| formula | space group | theory | ΔE_f [eV per atom] |
|---|---|---|---|
| Co3Mo2Al | P4/mmm | DFT-HSE06 | 0.18 |